1. NiZnTi2O6 [R3, #146], ε_[1-100] = -1%, uniaxial: WC largest atomic spin magnetic moment 1.515 μB